First-principles data

Within r2SCAN+rVV10, Mg7O7HF [P-3m1] is found to have a volume per atom of 9.1 Å³/atom.